First-principles data

Sr₃LaFe₂Ta₂O₁₂ (No. 1); r²SCAN; compression modulus: 166 GPa